NiAs2O6 (No. 162) / r²SCAN / shear modulus: 97 GPa / Young's modulus of elasticity: 246 GPa